Computed values

tetragonal Ga₅P₂As₂Sb in I-4m2, +3.6% biaxial strain in the (001) plane, other dimensions held by GFN1-xTB (tight binding) → E(ε) − E(0) 24.42 meV/atom, average in-plane stress (tensile positive) 4.106 GPa
orthorhombic WMn₆Ca₄O₁₆ in Fmm2 by r2SCAN meta-GGA → largest local spin magnetic moment μ_spin 3.540 μ_B
monoclinic Al₂S₃ in Cc, on the lattice of Ga2S3 by rev-vdW-DF2 → mh* (harmonic average over directions) 1.438 m₀
barium monoferrite (Fe₂BaS₄), -2% uniaxial strain along [100] by DFT (PBE) → length of lattice vector c 5.218 Å, D_calc 4.019 g/cm3, mean nearest-neighbour (NN) spacing 2.358 Å, d_min(S–first shell) 2.201 Å, maximum first-shell bond length around sulfur 2.205 Å, average Poisson strain 0.705 %; vs expt.: unstrained Fe2BaS4 (β, I4/m): a = 7.678, c = 5.292 Å